With HISS, we obtain for a Si dangling bond (backed by three Si, a centre of the Pb family) with added F near the interface of Si(110) with a SiO<sub>2</sub> interlayer beneath HfO<sub>2</sub> (0.6 Å inside the Si from interface 4, where its bottom (110) surface meets SiO<sub>2</sub>) (remark: one site in one model; the site was built around H, so may be tight; a lower structure may be missing; not checked against measurements) an energy of passivation with F<sub>2</sub> molecules as the source or sink of atoms (E<sub>F</sub> midway between the Si VBM and CBM, negative if exothermic) of -5.07 eV and a reaction energy for passivation by HF with release of 1/2 H<sub>2</sub> (E<sub>F</sub> at Si mid-gap, negative = exothermic) of -2.03 eV. Calculations on the Ti-H pair (Ti<sub>Mg</sub>–H<sub>i</sub>) in B1 magnesium oxide (charge 0, spin 1/2, about Cs symmetry, nucleus: O with 1 H at 2.01 Å, 5 Mg at 2.01 to 2.26 Å and 1 Ti at 2.15 Å, 2.15 Å from the atom with the most spin, mean of 2 alike) with HSE06 yield an atomic p spin population ρ<sub>p</sub> (PAW sphere) of 0.001 electrons. Calculations on the gas-phase reaction Ru(C2H5)Cp(CO)2 + Si(O)(OSiH3)2 → Ru(OSi(OSiH3)2(CH2CH3))Cp(CO)2 (second reactant: a molecular model of a silanone, which is an Si=O; surface modeled: silica) with ωB97M-V//ωB97X-D3(BJ) (remark: not checked against measurements) yield an enthalpy of the singlet transition state for step 2 of 2 relative to the separated reactants at 298 K of -89.6 kJ/mol. Calculations on an ordered monolayer of the carboxylic acid C11H5F17O2 (R-COOH → RCOO* + ½ H2, R = 1H,1H,2H,2H-perfluorodecyl) on bare Co(0001) (3.81 molecules per nm², 2 per cell) with optB88-vdW on rev-vdW-DF2 geometries (remark: not checked against measurements; uncertain by about 0.2 μB) yield an adsorption-induced change in the spin magnetic moment of the ferromagnetic slab of -0.1 μB per molecule. Calculations on the S-Zr pair (S<sub>O</sub>–Zr<sub>Hf</sub>) in m-hafnium oxide (charge +1, spin 1/2, on the O site with 3 Hf at a mean 2.08 Å, about C1 symmetry, nucleus: O with 3 Hf at 2.08 to 2.14 Å, 2.58 Å from the atom with the most spin) with r²SCAN on HSE06 geometries (remark: this charge is never the stable one; in a test radical the isotropic part was over 25% off the all-electron value) yield an a<sub>iso</sub>(¹⁷O) of -7.00 MHz and an anisotropic part b of the ¹⁷O hyperfine interaction (A∥ = a<sub>iso</sub> + 2b) of -5.20 MHz. Calculations on a single Co adatom at a close-packed step of Ta(110) with RPBE (remark: functionals disagree on its spin) yield a relative energy of the lower-edge step site (terrace = 0) of -0.497 eV. Calculations on interstitial O near SiO<sub>2</sub> on polar GaN faces (0.2 Å into the GaN from interface 1, the Ga face, (0001), of GaN against SiO2, bonded to 4 Ga at charge +2, bonded to 3 Ga at charge -2) with r2SCAN (remark: one site in one model; includes a wider rearrangement of the stack; the defect moves or rebonds away from this site; its depth differs with its charge; the same calculation in HSE06 missed its lab check) yield a (+2/+1) charge transition level above the VBM of GaN of 0.45 eV and a (+1/0) charge transition level above the VBM of GaN of 0.84 eV. Calculations on V_O in amorphous Ga-Zn-O (Ga:Zn = 1:1 at. ratio) (site-averaged value) with HISS (remark: a learned potential made the glass; not checked against measurements) yield a (+2/0) defect level below the bottom of the conduction band of 0.66 eV. Calculations on the N-vacancy pair (N<sub>C</sub>–V<sub>C</sub>) in diamond (carbon) (total magnetization (μB): 2 for q = -1, 1 for q = -2) with r2SCAN (remark: such values missed their lab check) yield a Franck–Condon shift d<sub>FC</sub> in charge state -1, from the geometry of charge state -2 of 0.10 eV, a dimensionless Huang–Rhys coupling constant S for the defect relaxing in charge state -1 from its charge -2 geometry of 1.2, an effective phonon energy at charge -1, -1/-2 configuration coordinate of 80 meV, an effective phonon energy at charge -2, -1/-2 configuration coordinate of 83 meV and a PL band width W(0 K) for hole capture by the -2 state of 0.20 eV. Calculations on the reaction AlH2(CH3)* → AlH2* + CH3* on Al-terminated NiAl(100) with harmonic transition-state theory on rev-vdW-DF2 (remark: this method missed its lab check on barriers; no saddle was found on the path) yield a log10 k<sub>f</sub>(200 °C) in s⁻¹ of 6.1, a log10 k<sub>f</sub>(300 °C) in s⁻¹ of 7.3, a log10 k<sub>f</sub>(400 °C) in s⁻¹ of 8.2, a common logarithm of the rate constant of the back reaction in s⁻¹ per site, at 300 °C and unit coverages of 6.4 and a base-10 logarithm of the reactive sticking coefficient at 300 °C of 0.0. With r²SCAN on HSE06 geometries, we obtain for Be on Ga's site next to Zn on Ga's site in wurtzite GaN (P63mc) (charge -1, spin 1/2, about C1 symmetry, nucleus: Ga with 4 N at 1.94 to 1.95 Å, 1.95 Å from the atom with the most spin) a nuclear quadrupole coupling constant (NQCC) of gallium-69 of 6.46 MHz and a N↑ − N↓ in the atom's Voronoi cell of -0.005 electrons. Calculations on a substrate-free cubic CeO<sub>2</sub> film (Fm-3m fluorite phase, (111) orientation, 6 cation layers) (clean surface, 1×2 supercell) with one-shot HSE06 on r²SCAN+rVV10 orbitals and geometries (remark: this method missed its lab check; the k-mesh can miss a band edge) yield an ionization energy from the bulk VBM averaged over both surfaces of 7.22 eV. With ωB97M(2) with measured sublimation enthalpies and rev-vdW-DF2's formation energy of the solid, we obtain for the reaction Ni(EtCp)2(g) + 2 SiH2Cl2(g) → NiSi2(s) + 2 cyclo[C(CHCH3)CHCHCHCH](g) + H2(g) + 4 HCl(g) (remark: the same calculation in ωB97M-V missed its lab check) a ΔH<sub>rxn</sub>(298 K) of 4.19 eV. With TASK on r²SCAN geometries, we obtain for S-doped InN (P63mc, 6.25% of N sites substituted, 2.0×10²¹ cm⁻³) (neutral dopants in a periodic supercell, undoped r2SCAN lattice parameters, without SOC) (remark: not checked against measurements) an electron Fermi energy (E<sub>F</sub> − E<sub>c</sub>) from the unperturbed host band structure at the same carrier concentration of 2.061 eV and a rigid-band DOS at E<sub>F</sub> of the host at the same n-type carrier concentration of 2.7e+21 per eV per cm³. With HSE06, we obtain for defect complex V_O + 2 H near the heterointerface of a monoclinic HfO<sub>2</sub>(001) film on amorphous SiO<sub>2</sub> (5.9 Å from interface 1 in m-HfO<sub>2</sub>) (remark: one site in one model; an unsure charge correction; its depth differs with its charge; this method missed its lab check) an E<sub>t</sub> − E<sub>V</sub> (-2/-4, m-HfO<sub>2</sub>) of 5.59 eV. With r²SCAN molecular dynamics, we obtain for the recoil ejection of Ge from the surface of bare rutile GeO2(110) (kick along the outward normal to the Ge atom, which has 5 Ge-O bonds to the surface and lies 1.48 Å below the highest atom, 1.07 nm² cell at 0 K, one trajectory after a recoil of 15.68 eV) a force on germanium directed back towards the surface at 8.43 fs of 4.82 eV/Å, a force on germanium directed back towards the surface at 17.68 fs of 2.45 eV/Å, a force on germanium directed back towards the surface at 25.95 fs of 1.48 eV/Å, a force on germanium directed back towards the surface at 36.53 fs of 4.12 eV/Å, a force on germanium directed back towards the surface at 48.42 fs of 4.74 eV/Å and a force on germanium directed back towards the surface at 60.22 fs of 3.95 eV/Å. With DD-r²SCAN, we obtain for the Mg-vacancy pair (Mg<sub>Ga</sub>–V<sub>P</sub>) in zinc-blende gallium phosphide (most favourable atomic arrangement for each defect charge) (remark: not checked against measurements) a minimum eigenvalue of the elastic dipole tensor P(q = -1), electron chemical potential at the VBM (positive for a defect that expands the host) of -10.8 eV, an intermediate principal component of the defect elastic dipole in charge state -1, Fermi energy at the valence-band maximum, positive for a defect that expands the host of -9.2 eV and a largest principal value of the elastic dipole tensor in charge state -1 with the Fermi level at the VBM (positive for lattice expansion) of 0.1 eV. With HSE06, we obtain for Na at the Al position in sapphire (alumina) (total magnetization (μB): 3 for q = +1, 2 for q = 0) (remark: the spin is unsure; such energies were too low in their lab check) a vertical photoluminescence energy for electron capture at charge +1 of 6.04 eV and an E<sub>abs</sub> for hole photoemission to the valence band from q = +1 (vertical) of 2.07 eV. Calculations on the band of the Si-O stretch of O bonded to Hf and Si (mixed with the symmetric Hf-O stretch of O bonded to Hf and Si; the higher in wavenumber of 2 such; one mode per cell) at the reacting site after the step O-H* + O-HfI3* → (O)2HfI2* + HI (earlier: HfI4 binds at O-H and loses I as HI) on a-SiO<sub>2</sub> (4.1 OH/nm²) (1.5 nm² surface cell) with PBEsol (remark: such values missed their lab check in r2SCAN+rVV10; one small patch, and a learned potential made the glass; the product may have lower forms) yield a harmonic frequency of 1053 cm⁻¹. With optB88-vdW on rev-vdW-DF2 geometries, we obtain for an ordered monolayer of the phosphonic acid C10H6F17O3P (R-PO(OH)2 → RPO3H* + ½ H2, R = 1H,1H,2H,2H-perfluorodecyl) on bare WC(0001), ending in W (remark: this kind of calculation missed its lab check) a surface coverage that minimizes the energy per molecule (out of 2.28, 2.73 and 3.42) of 3.42 molecules/nm². With rev-vdW-DF2, we obtain for SiH<sub>3</sub>CH<sub>3</sub>(ads) → SiH<sub>2</sub>CH<sub>3</sub>(ads) + H(ads) on Mo<sub>3</sub>Si(110) (Si termination, Si precoverage 17.7 nm⁻²) (supercell area of 1.35 nm²) (remark: this method missed its lab check on clean surfaces' barriers; the search may have missed a lower arrangement of the layer; it binds differently on the clean surface) an E<sub>TS</sub>(covered) − E<sub>TS</sub>(clean), both relative to the gas phase of 1.42 eV. With rev-vdW-DF2, we obtain for an ordered monolayer of the thiol C18H38S (R-SH → RS* + H*, R = octadecyl, H* on a surface anion) on uncovered (0001) surface of the hexagonal phase of La<sub>2</sub>O<sub>3</sub> (4.99 × 10¹⁴ molecules/cm², 2 per cell) (remark: includes a rearrangement of the surface) a tail gauche bond count of 0 per cell, a mean number of adsorbate–substrate bonds of 3 per molecule and a mean bond length between adsorbate S and surface La of 3.07 Å. With r²SCAN+rVV10, we obtain for Zr single atom on defective free-standing 1H-MoSe<sub>2</sub> monolayer with one missing Mo atom (relaxed adsorption geometry) (remark: this method missed its lab check) a perpendicular distance from the mid-plane of the sheet of 2.79 Å. With RPBE, we obtain for InAs (F-43m) (in hydrostatic tension) a stress under hydrostatic tension at 12% mean linear strain of 6.33 GPa, a stress under hydrostatic tension at 14% mean linear strain of 6.39 GPa, a stress under hydrostatic tension at 16% mean linear strain of 6.33 GPa and a stress under hydrostatic tension at 18% mean linear strain of 6.17 GPa. With rev-vdW-DF2, we obtain for the reaction Si3H8* → SiH3SiH2SiH2* + H* on Ni/Si-terminated NiSi(111) precovered with 1.9 (EtCp) per nm² (1.54 nm² cell) (remark: not checked against measurements) an energy of reaction with all species adsorbed separately of -1.18 eV. Calculations on Sn on As's site in InAl3As4 (P-43m) (an ordered alloy) with r²SCAN with HSE06 band edges + a polaron self-interaction correction (remark: may be too deep; a charge may not be stable; this method missed its lab check) yield a (0/−1) defect level above the top of the valence band of 0.77 eV and a (0/−1) defect level below the bottom of the conduction band of 1.38 eV. With r2SCAN, we obtain for an O atom (bonded to 4 Zn at 1.94 to 2.02 Å) (the lower in coupling of 2 such) in amorphous In-Zn mixed oxide with a molar In-to-Zn ratio of 1:5 (melt-quench model no. 4, without defects) (remark: such values missed their lab check; a learned potential made the glass) a ¹⁷O C_Q of -1.52 MHz and an asymmetry parameter η of the electric field gradient tensor of 0.52. Calculations on an O atom (bonded to 3 In; 3.04 Å from the defect) at an O vacancy (charge 0; the missing O was bonded to 3 In; nearest metals In at 1.7 Å, In at 2.1 Å, In at 3.4 Å, In at 3.6 Å and In at 3.8 Å) in amorphous In-Zn mixed oxide with a molar In-to-Zn ratio of 2:1 with r2SCAN (remark: such values missed their lab check; a learned potential made the glass; it may ionize in a larger cell) yield a ¹⁷O C_Q of 5.48 MHz and an asymmetry parameter η of the electric field gradient tensor of 0.44. Calculations on vacancy-assisted Zr migration in dititanium nitride (Ti<sub>2</sub>N) (P4<sub>2</sub>/mnm, No. 136) (substituting for Ti, as a complex with a vacant Ti site) with r2SCAN (remark: not checked against measurements) yield a vacancy–solute binding energy, positive for attraction of 0.18 eV. Calculations on grain boundary diffusion of Au along the Σ5 (310)[001] symmetric tilt grain boundary in fcc Rh with r2SCAN (remark: this method missed its lab check) yield an Au_Rh–V_Rh pair migration barrier along [001] of 1.35 eV and an Au_Rh–V_Rh pair migration barrier along [1-30] of 1.35 eV. Calculations on an ordered monolayer of the aminosilane C15H33NSi (O-H* + R-SiMe2(NMe2) → O-SiMe2R* + HNMe2, R = undec-10-enyl) on 4H-polytype SiC(0001) with every topmost Si atom bearing one OH (3.05 × 10¹⁴ molecules/cm², 1 per cell) with optB88-vdW on rev-vdW-DF2 geometries (remark: not checked against measurements; on the hexagonally stacked one of this polytype's two terraces; the reference surface relaxed to a lower form) yield a per-molecule reaction energy ΔE<sub>r</sub> (from the uncoated surface and gaseous reactant, ΔE<sub>r</sub> < 0 favorable) of -1.34 eV. Calculations on the decomposition of adsorbed Si<sub>3</sub>H<sub>8</sub> to adsorbed SiH<sub>3</sub>SiH<sub>2</sub>SiH<sub>2</sub> and adsorbed H on silicon-terminated C54 TiSi<sub>2</sub>(111) with 5.9 preadsorbed iodine atoms per square nanometer (supercell area of 1.36 nm²) with rev-vdW-DF2 (remark: this method missed its lab check on clean surfaces' barriers; the layer has a lower arrangement that the search missed; the layer rearranges into a higher form than its reference, and a lower one may exist; any barrier to entering the layer is left out) yield an E<sub>TS</sub> relative to the gas-phase reactant of 0.14 eV.